First-principles data

compound  symmetry  method  V/N [Å^3/atom]
NaCaP  P-62m  r2SCAN  22.6
AgZn2GaTe4  I-42m  r2SCAN+rVV10  29.2